According to DFT-r2SCAN, Mn$_{3}$Fe (space group Pm$\bar{3}$n) has a heat of formation of 0.14 eV/atom.
According to r2SCAN+rVV10, the CaHf$_{3}$S$_{6}$ (131) surface (space group C2/m) has a work function φ of 3.86 eV.